Formula; System; Theory; Remark; lg(k′/s⁻¹) at 200 °C and 100 Pa coreactant partial pressure, pseudo-first-order; lg(k′/s⁻¹) at 300 °C and 100 Pa coreactant partial pressure, pseudo-first-order; lg(k′/s⁻¹) at 400 °C and 100 Pa coreactant partial pressure, pseudo-first-order
gas-phase reaction SiH3Me + HF → SiH3F + CH4; -; transition-state theory on ωB97M(2)//PBE0-D3(BJ); "not checked against measurements; the barrier from the reactants' complex may be much higher"; -14.0; -11.0; -8.9
the gas-phase reaction CoCl2 + SiH4 → CoHCl + SiH3Cl; -; transition-state theory on ωB97M(2)//PBE0-D3(BJ); "not checked against measurements; the saddle lies below the separated products; oxidative addition wasn't searched"; -4.5; -3.0; -2.0
the gas-phase reaction In(acac)3 + HF → InF(acac)2 + Hacac; acac: acetylacetonato; transition-state theory on ωB97M-V//PBE0-D3(BJ); "not checked against measurements; the saddle lies below the separated products; the barrier from the reactants' complex may be much higher"; 1.2; 1.4; 1.5
the gas-phase reaction BiF3 + NH3 → BiF2(NH2) + HF; -; transition-state theory on PBE0-D3(BJ); "not checked against measurements; the saddle lies below the separated products; the barrier from the reactants' complex may be much higher"; 1.7; 2.7; 3.0
the gas-phase reaction SbMe3 + H2O → SbMe2(OH) + CH4; -; transition-state theory on r2SCAN-D4//PBE0-D3(BJ); "not checked against measurements; the barrier from the reactants' complex may be much higher"; -14.6; -11.5; -9.4
gas-phase reaction Sb(NMe2)3 + NH3 → Sb(NH2)(NMe2)2 + HNMe2; -; transition-state theory on CCSD(T)//PBE0-D3(BJ); "not checked against measurements; the barrier from the reactants' complex may be much higher"; -6.5; -4.9; -3.8
the gas-phase reaction Bi(NEt2)3 + NH3 → Bi(NH2)(NEt2)2 + HNEt2; -; transition-state theory on ωB97M-V//PBE0-D3(BJ); "not checked against measurements; the barrier from the reactants' complex may be much higher"; -4.9; -3.6; -2.7
gas-phase reaction RhCp(chd) + H2 → RhH(chd) + CpH; chd: 1,3-cyclohexadiene; transition-state theory on PBE0-D3(BJ); "not checked against measurements; the saddle lies below the separated products; oxidative addition wasn't searched"; -15.5; -11.0; -8.0
the gas-phase reaction SiMe(NMe2)3 + NH3 → SiMe(NH2)(NMe2)2 + HNMe2; -; transition-state theory on ωB97M(2)//PBE0-D3(BJ); "not checked against measurements; the barrier from the reactants' complex may be much higher"; -15.6; -12.6; -10.4
gas-phase reaction RuCp(allyl)(CO) + NH3 → RuCp(NH2)(CO) + propene; -; transition-state theory on ωB97M(2)//PBE0-D3(BJ); "not checked against measurements; the barrier from the reactants' complex may be much higher"; -10.0; -7.8; -6.3
gas-phase reaction SiMeCl3 + HF → SiMeFCl2 + HCl; -; transition-state theory on PBE0-D3(BJ); "not checked against measurements; the barrier from the reactants' complex may be much higher"; -9.7; -7.5; -5.9
gas-phase reaction PdCp(allyl) + H2O → Pd(allyl)(OH) + CpH; -; transition-state theory on PBE0-D3(BJ); "not checked against measurements; the saddle lies below the separated products; the barrier from the reactants' complex may be much higher"; -6.3; -3.7; -2.6